Simulation summary

formula & space group & case & functional & remark & γ$_{surf}$ [J m⁻²] \\
\hline
rhombohedral Ti$_2$FeCoSb$_2$(11$\bar{2}$0) slab & R3m, No. 160 & 8.2 Å thick layer & r2SCAN meta-GGA & doubtful & 1.68 \\